Computed values

r²SCAN+rVV10 predicts that CsRbNi12In14 (P-3m1) has an atomic volume of 20.0 Å3/atom.
r²SCAN+rVV10 predicts that Hg2Be2AuAlTe6 (C2, #5) has an atomic volume of 28.3 Å3/atom.
r²SCAN+rVV10 gives TiTa2Si6 (P6_222, #180) a magnetic moment per atom of 0.00 μ_B/atom.
hybrid DFT (HSE06) gives CaYScO4 (Pnma, #62) a theoretical VBM–CBM gap of 5.05 eV.